Simulation summary

According to PBEsol, ZnMg2N2 (P-3m1) (remark: doubtful) has a directional harmonic mean hole mass ⟨1/m_h*⟩⁻¹ of 0.631 m0. At the r2SCAN+D3(BJ) level, zinc monoselenide (ZnSe) ((001) biaxial strain, ε_∥ = +1.5%, ε_⊥ = 0) shows a directional harmonic mean hole mass ⟨1/m_h*⟩⁻¹ of 0.275 m0, an energy relative to the unstrained structure of 4.719 meV/atom and a ⟨σ_∥⟩ (tension positive) of 2.079 GPa. Measurements on unstrained ZnSe (zincblende, F-43m) find a hole mass of 0.6 m_e. According to PBE, calcite calcium carbonate has a directional harmonic mean hole mass ⟨1/m_h*⟩⁻¹ of 2.568 m0. According to PBEsol, Li4MgZn3As4 (No. 215) has a directional harmonic mean hole mass ⟨1/m_h*⟩⁻¹ of 0.151 m0, an isotropic shear modulus μ (Hill approximation) of 41.55 GPa, a Young's modulus (Voigt–Reuss–Hill average) of 100.3 GPa, a maximum zone-centre phonon frequency ω_max of the modelled cell of 393.7 1/cm, an alloy formation enthalpy from the F-43m parent compounds LiZnAs and LiMgAs of 13.08 meV/atom and an isotropic Poisson ratio (VRH) of 0.207. At the PW91 level, InAlO3 (No. 160) (under biaxial strain of +1.2% in the (0001) plane) (remark: doubtful) shows a directional harmonic mean hole mass ⟨1/m_h*⟩⁻¹ of 1.721 m0. According to PBEsol, GaAl2N3 (No. 139) has a directional harmonic mean hole mass ⟨1/m_h*⟩⁻¹ of 0.731 m0, an isotropic shear modulus μ (Hill approximation) of 195.6 GPa, a Young's modulus (Voigt–Reuss–Hill average) of 466.7 GPa, an elastic stiffness coefficient c11 of 569.5 GPa and an elastic stiffness coefficient c12 of 21.11 GPa. According to PBE, cubic potassium metatantalate ((001) biaxial strain, ε_∥ = -3.6%, ε_⊥ = 0) (remark: doubtful) has a directional harmonic mean hole mass ⟨1/m_h*⟩⁻¹ of 1.380 m0. According to PBEsol, ZrSiC2 (No. 156) has a directional harmonic mean hole mass ⟨1/m_h*⟩⁻¹ of 0.347 m0, an isotropic shear modulus μ (Hill approximation) of 52.03 GPa, a Young's modulus (Voigt–Reuss–Hill average) of 141.2 GPa, an elastic stiffness coefficient c11 of 270.3 GPa and an elastic stiffness coefficient c12 of 93.85 GPa. At the vdW-DF-cx level, In2GaN3 (No. 71) shows a directional harmonic mean hole mass ⟨1/m_h*⟩⁻¹ of 0.648 m0. At the mBJ level, inverse perovskite potassium auride oxide (under biaxial strain of -0.5% in the (001) plane) (remark: doubtful) shows a directional harmonic mean hole mass ⟨1/m_h*⟩⁻¹ of 2.256 m0. According to LDA, Na4MgZn3As4 (No. 121) has a directional harmonic mean hole mass ⟨1/m_h*⟩⁻¹ of 0.148 m0, an isotropic shear modulus μ (Hill approximation) of 25.13 GPa, a Young's modulus (Voigt–Reuss–Hill average) of 63.47 GPa, a maximum zone-centre phonon frequency ω_max of the modelled cell of 302.2 1/cm, an alloy formation enthalpy from the P4/nmm parent compounds NaMgAs and NaZnAs of -1.500 meV/atom and an isotropic Poisson ratio (VRH) of 0.263. At the PBEsol level, Na2HgS2 (No. 139) (remark: doubtful) shows a directional harmonic mean hole mass ⟨1/m_h*⟩⁻¹ of 1.118 m0. According to rSCAN, digold sulfide (Au2S) (No. 224) (at 1 GPa) has a directional harmonic mean hole mass ⟨1/m_h*⟩⁻¹ of 0.470 m0. At the r²SCAN level, B3N2P (I-4m2) shows a directional harmonic mean hole mass ⟨1/m_h*⟩⁻¹ of 0.284 m0. At the LAK level, BaMg2Sb2 (No. 164) (at 1.5 GPa) shows a directional harmonic mean hole mass ⟨1/m_h*⟩⁻¹ of 0.280 m0. At the LDA level, YScN2 (No. 156) shows a directional harmonic mean hole mass ⟨1/m_h*⟩⁻¹ of 0.440 m0.